Calculated properties

Compound  Symmetry  Case  Functional  Remark  Result
gaseous Ti(NMe2)2  -  name: bis(dimethylamido)titanium  binary-encounter-Bethe (BEB) theory on G0W0 levels//ωB97X-D3(BJ)  not checked against measurements  total electron-impact ionization cross section at 8 eV 0.456 Å²; total electron-impact ionization cross section at 10 eV 1.60 Å²; total electron-impact ionization cross section at 12 eV 2.90 Å²; total electron-impact ionization cross section at 15 eV 5.18 Å²; total electron-impact ionization cross section at 20 eV 10.0 Å²; total electron-impact ionization cross section at 30 eV 16.7 Å²
the aqueous half-reaction [VOF3(OH)(H2O)]⁻ + e⁻ ⇌ [VOF3(OH)]²⁻ + H2O  -  -  LC-ωPBE-D3(BJ)/SMD//B3LYP-D4 with no outer waters and a literature proton hydration energy  the same calculation in ωB97M-V/SMD missed its lab check; the method's mean absolute error on like measurements is 0.44 V  standard reduction potential vs SHE 0.57 V
precursor complex in the gas-phase ligand metathesis of Nb(CH3)F4 with Al(CH3)3 giving Nb(CH3)2F3 and Al(CH3)2F  -  singlet  ωB97M-V//ωB97X-D3(BJ)  not checked against measurements  enthalpy at 298 K relative to the separated reactants -45.0 kJ/mol
solid La(C13H28N3)(C5H5)2 (C13H28N3 has SMILES CC(C)N=C([N-]C(C)C)N(C(C)C)C(C)C)  -  molecular crystal, space group P21/c, 4 formula units per primitive cell, hypothetical packing copied from the Y analogue  PBE0-D4//rev-vdW-DF2  the same calculation in rev-vdW-DF2 missed its lab check on differences between like compounds  static sublimation energy (no vibrations) 121.1 kJ/mol; sublimation enthalpy at 298 K (estimated as the static energy minus 2RT) 116.1 kJ/mol; D4 dispersion part of the static sublimation energy 137.8 kJ/mol
amorphous In-Ga-Zn oxide (In:Ga:Zn = 10:1:1)  -  In atom (bonded to 6 O at 2.05 to 2.40 Å), defect-free, quenched sample 7  r2SCAN  such values missed their lab check, which had only other elements; a learned potential made the glass  quadrupole coupling C_Q of ¹¹⁵In -375 MHz; field-gradient asymmetry η 0.59
adsorbed Cl on I-precovered (5.7 nm⁻²) Ni-terminated δ-Ni2Si(100) (cell axes ordered b < a < c)  -  1.05 nm² cell  rev-vdW-DF2  this method missed its lab check on clean surfaces  adsorption energy (negative if bound) -3.21 eV; change in adsorption energy from the clean surface (positive if weaker) 0.35 eV
amorphous In-Ga-Zn oxide (In:Ga:Zn = 2:3:1)  -  O atom (bonded to 2 In and 1 Ga; 3.53 Å from the defect) at an O vacancy holding one H (charge -1; as H on metal; the missing O was bonded to 2 In and 2 Ga; nearest metals In at 1.6 Å, In at 2.1 Å, Ga at 2.2 Å, Ga at 2.3 Å and Zn at 3.4 Å)  r2SCAN  not checked against measurements; a learned potential made the glass; metals trap two of the electrons, and in HSE06 such forms are almost never as stable as charge +1; without the cell's charged background, about 0.2 eV higher per unit of positive charge; with the core hole its sign may differ  initial-state O 1s binding-energy shift (relative to its element's mean in the defect-free film) -0.15 eV; initial-state O 1s binding-energy shift (relative to the same atom without the defect) -0.15 eV
monoclinic HfO2  -  Ti replacing Hf neighboring Ba replacing Hf, charge -3, spin 1/2, about C1 symmetry, nucleus: Ba with 8 O at 2.39 to 3.37 Å, part of the defect, 3.64 Å from the atom with the most spin  HSE06  the isotropic part lacks core polarization  isotropic ¹³⁷Ba hyperfine coupling a -1.87 MHz; axial ¹³⁷Ba hyperfine coupling b (A∥ = a + 2b) -0.39 MHz
alpha-quartz SiO2  P3221  C on O's site next to F on O's site, net spin 0 μB at charge +1 and 1 μB at charge 0  r²SCAN + one-dimensional multiphonon theory with HSE06 coupling  depends on where the coupling is taken; such values missed their lab check badly, and real capture can be far faster  direct multiphonon capture cross-section at 300 K (hole capture at charge 0) 2.5e-15 cm²
Cl adsorbed on clean Pd(111), coverage 1.3 nm⁻²  -  reaction HCl(g) → Cl(surface) + 1/2 H2(g), 0.79 nm² cell  r²SCAN+rVV10  this method missed its lab check; its electronic state is in doubt; r2SCAN+rVV10's magnetism here may be an artefact  mean reaction energy (from zero up to this coverage) -1.16 eV
B3 AlAs  -  Te replacing As neighboring C replacing As, charge 0, Cs symmetry, local vibrational mode: the highest of 13 found about its light atoms, mainly a stretch of Al-C  HSE06 at r²SCAN's lattice  further local modes may be missing  harmonic wavenumber (64-site cell, one k-point) 645 cm-1
the aqueous conversion of [Ti(C2O4)2(H2O)3] (pentagonal bipyramidal, singlet, ligand bound by 4 carboxyl O) to [TiO(C2HO4)2(H2O)2] (pentagonal bipyramidal, singlet, ligand bound by 4 carboxyl O, protonated at carboxyl O ×2)  -  balanced by liquid water; ligand, in any protonation state: oxalate  ωB97M-V/SMD//B3LYP-D4 with no outer waters  not checked against measurements  standard Gibbs energy change at 25 °C 3.6 kJ/mol
O on N's site near the interface of Al2O3 on GaN(0001)  -  3.5 Å into the GaN from interface 2, the N face, (000-1), of GaN against Al2O3, at a site bonded to 4 Ga, Fermi level at the VBM of GaN, against O2 molecules and N2 molecules  r2SCAN  one site in one model; not checked against measurements  formation energy (charge +1) -3.65 eV
amorphous In-Ga oxide (In:Ga = 1:2)  -  O atom (of a hydroxyl; neighbours Ga at 1.93 Å (which has 4 O), In at 2.28 Å (7 O); H at 1.003 Å; 1.0 Å from the defect) at interstitial H (charge -1; as a hydroxyl; nearest metals Ga at 2.4 Å, In at 2.6 Å, Ga at 2.7 Å, Ga at 2.8 Å and Ga at 3.1 Å)  LAK on r²SCAN geometries  such values missed their lab check; a learned potential made the glass; metals trap two of the electrons, and in HSE06 such forms are almost never as stable as charge +1; includes a lasting rearrangement of the glass  quadrupole coupling C_Q of ¹⁷O -4.60 MHz; field-gradient asymmetry η 0.73
a shorted capacitor of polar (Pca21) Hf0.5Zr0.5O2 (001) between Ti-ended TiN(111) electrodes  -  8 cation planes thick, ordered alloy, rock-salt TiN strained to fit the film, abrupt single-domain model, polarization counted from cubic fluorite, with 1/2 O removed and 1/2 N added for each outermost cation at its top interface, at the bottom electrode  spin-polarized r²SCAN+rVV10 on geometries relaxed without spin  the same calculation in r2SCAN+rVV10 missed its lab check; includes any change in the interface's bonding  change in the electron barrier on polarization switching (pointing away from the electrode minus toward it) 0.56 eV
otherwise clean Al0.5Ga0.5N(10-10)  -  reaction CH3* + H* → CH4(g) (recombinative desorption) at two bonded surface atoms (Ga-CH3 and N-H), 1.27 nm² cell  transition-state theory on r²SCAN+rVV10  this method missed its lab check on barriers; one random arrangement of the alloy  log10 of the rate constant of crossing the barrier in s⁻¹ (700 °C) 1.5; log10 of the rate constant of crossing the barrier in s⁻¹ (900 °C) 3.5; log10 of the rate constant of crossing the barrier in s⁻¹ (1100 °C) 4.9
Si(110) with a full top-site H termination (one H per top Si atom) after adsorbing 3.2 HCl per nm²  -  reaction HCl(g) → HCl(surface, split or whole), 1.25 nm² cell  rev-vdW-DF2//r²SCAN+rVV10  r2SCAN+rVV10 missed its lab check on metals; a rebuilt layer, which a real surface needn't reach  mean reaction energy (from 2.4 per nm² up to this coverage) -0.61 eV
wurtzite GaN  P63mc  interstitial Rh, charge +1, spin 1, about C3v symmetry, nucleus: Ga with 4 N at 1.92 to 2.02 Å and 1 Rh at 2.60 Å, 2.6 Å from the atom with the most spin, mean of 3 alike  DD-PBE0 on HSE06 geometries  the isotropic part lacks core polarization  isotropic ⁶⁹Ga hyperfine coupling a -6.31 MHz; axial ⁶⁹Ga hyperfine coupling b (A∥ = a + 2b) -0.49 MHz
ZrO2:Zn (Pca2₁, 3.12% cation-site substitution, 1.56% of O sites vacant for charge balance)  -  (111) film at +2% biaxial strain, one quasi-random Zr31ZnO63 cell, uniform polarization reversal with oxygen crossing the cation planes, through Pbcm  r2SCAN  not checked against measurements  switching barrier 149.8 meV per formula unit; energy of the reversed state relative to the start, with the dopants left in place -2.3 meV per formula unit; spontaneous polarization (half the charge switched along c) 72.1 μC/cm²
amorphous ZrF4  -  reaction Zr(acac)3* + F* + Hacac(g) → Zr(acac)4* + HF(g) at a top Zr atom (originally bonded to 6 F), 1.39 nm² cell  HSE06-D3(BJ)//r²SCAN+rVV10  not checked against measurements; a state may be metastable; crowded by its periodic images; one site of one small amorphous model  reaction energy of the ligand's uptake 0.79 eV
a Si dangling bond (backed by two O and one Ge) near the interface of SiO2 on Ge(001)  -  1.1 Å into the amorphous SiO2 from interface 2  TASK  one site in one model; a nearby site is lower; a lower state of another sort isn't counted; the same calculation in HSE06 missed its lab check  effective correlation energy U (charge 0) 0.19 eV
MoO2Br adsorbed on Si-terminated Mo3Si(110) precovered with 11.8 O per nm²  -  1.35 nm² cell  rev-vdW-DF2  this method missed its lab check on clean surfaces; the surface itself rearranges; the layer rearranges into a higher form than its reference, and a lower one may exist; the layer has a lower arrangement that the search missed  adsorption energy (negative if bound) -3.86 eV
cubic Sc2O3  -  Pb replacing Sc, on the 8a site with 6 O neighbours at a mean 2.12 Å, with the pure elements as reservoirs  HSE06  a hybrid suits this metal reservoir poorly; not checked against measurements  formation energy with Fermi level in mid gap 8.30 eV; most stable charge with Fermi level in mid gap 1 e; formation energy with Fermi level at valence band top (charge +1) 5.44 eV; formation energy with Fermi level at valence band top (charge -1) 11.35 eV
hydroxylated m-ZrO2(-111) slab with 4.5 bridge-bonded OH per nm² of surface  -  O atom (bonded to H and C, and to Zr of the surface; donating an H bond to O) of intact adsorbed CF3COOH, coverage 0.75 per nm²  r²SCAN ΔSCF on r²SCAN+rVV10 geometries  not checked against measurements; at best metastable, as a reacted form is lower; a bond of the surface opens  core-level O 1s binding-energy shift (relative to O bonded to H and C in gaseous CF3COOH) -4.06 eV; initial-state part of the O 1s shift (relative to O bonded to H and C in gaseous CF3COOH) -1.97 eV; final-state (screening) part of the O 1s shift (relative to O bonded to H and C in gaseous CF3COOH) -2.09 eV
δ-ZnCl2(100)  -  reaction Zn(PEt3)2* + 2 Cl* → Zn vacancy + ZnCl2(PEt3)2(g) at a top Zn atom (originally bonded to 4 Cl), 1.82 nm² cell  rev-vdW-DF2//r²SCAN+rVV10  not checked against measurements  desorption energy of the etch product 2.03 eV
reaction Br2 + Zn(OH)(SH)(H2O)2 → SHBr + ZnBr(OH)(H2O)2 in aqueous solution  -  undissociated molecules at 1 mol/L in pure water, no explicit solvent  ωB97M-V/C-PCM//B3LYP-D4  checked against only a few measurements  Gibbs energy of reaction at 25 °C -99.3 kJ/mol
ScCl3 adsorbed on Al/Sc-terminated Al3Sc(111) precovered with 5.2 C2H5 per nm²  -  1.16 nm² cell  r²SCAN+rVV10//rev-vdW-DF2  the same calculation in rev-vdW-DF2 missed its lab check on clean surfaces  adsorption energy (negative if bound) -1.35 eV
bare (111)-oriented rhodium surface  -  ordered monolayer of the alcohol C18H38O (R-OH → RO* + ½ H2, R = octadecyl), 4.6 molecules per nm², 2 per cell  r²SCAN+rVV10 on rev-vdW-DF2 geometries  not checked against measurements  reaction energy per molecule (from the uncoated surface and the gas, negative if favourable) -1.94 eV; work function of the uncoated surface 5.25 eV
bare La2O3(0001) in its hexagonal polymorph  -  ordered monolayer of the phosphonic acid C6H7O3P (R-PO(OH)2 → RPO3H* + H*, R = phenyl, H* on a surface anion), 3.74 molecules per nm², 2 per cell  BEEF-vdW on rev-vdW-DF2 geometries  not checked against measurements; protons moved, so the layer isn't quite the equation's product; includes a rearrangement of the surface  reaction energy per molecule (from the uncoated surface and the gas, negative if favourable) -3.17 eV
migration of Zr atoms through the bulk molybdenum lattice  -  -  PBEsol  the same calculation in r2SCAN missed its lab check  activation energy including any defect formation 4.18 eV
a-InGaZnO4 model prepared by cooling at 3 K/ps  -  Zn atom (with a share of the trapped electrons; neighbours O at 2.01, 2.07 and 2.07 Å; nearest metal Ga at 2.40 Å; 1.41 Å from the defect) at an O vacancy with one H 3.6 Å away (charge -1; as H on metal; the missing O was bonded to 2 In and 1 Zn; the metals nearest to the vacant site are Zn at 1.4 Å, Ga at 1.5 Å, In at 2.4 Å, Zn at 2.9 Å and Zn at 3.5 Å)  r2SCAN  such values missed their lab check; a learned potential made the glass; metals trap two of the electrons, and in HSE06 such forms are almost never as stable as charge +1  quadrupole coupling C_Q of ⁶⁷Zn -24.6 MHz; field-gradient asymmetry η 0.52
unsupported 6-cation-layer slab model of the rutile (P42/mnm) TiO2 (110) surface  -  2×1 cell, bare, doped with 1 Hf for Ti per 38 Å² cell, dopants in the outermost cation layer  r²SCAN on r²SCAN+rVV10 geometries  not checked against measurements  solution energy (taking up monoclinic HfO2 and giving off rutile TiO2) 0.672 eV per Hf; change on doping in the vacuum-level step (face near the dopants minus far face) 0.22 eV